compound & space group & system & functional & remark & result \\
\hline
GaAl$_2$SbAs$_2$ & P3m1 & - & HSE06 & - & calculated band gap E$_g$ 0.56 eV \\
In$_7$Sb & P-6m2 & - & PET-MAD-S 1.6 (machine-learned potential) & without LO-TO splitting & highest Γ-point phonon frequency 109 cm-1 \\
TaSnS$_3$Se & P3m1 & - & PBE+D3(BJ) & - & volume 21.5 A^3/atom \\
Sn3SiO8 & R-3 & - & MACE-MPA-0 (machine-learned potential) & - & VRH shear modulus G 113.6 GPa; Hill-averaged Young's modulus 293.1 GPa; elastic stiffness constant C$_{11}$ 417.9 GPa; elastic stiffness constant C$_{12}$ 174.2 GPa; elastic stiffness constant C$_{13}$ 119.1 GPa; elastic stiffness constant C$_{33}$ 440.4 GPa \\
PbBiSbTe$_4$ & I-4m2 & - & vdW-DF-C09 & - & formation enthalpy -0.08 eV atom⁻¹ \\
CoAg2Al3 & P3m1 & -2% uniaxial strain along [1-100] & PBE & - & volume 15.4 A^3/atom \\
LiCr2InF8 & I422 & +1.2% biaxial strain in the (001) plane & CHGNet 0.3.0 (machine-learned potential) & - & E$_{strained}$ − E$_{unstrained}$ 1.151 meV/atom; half-trace of the in-plane stress tensor (compression negative) 1.110 GPa \\
PbZrO$_3$ & P4mm & - & RPBE & - & calculated direct gap E$_g$,dir 2.720 eV \\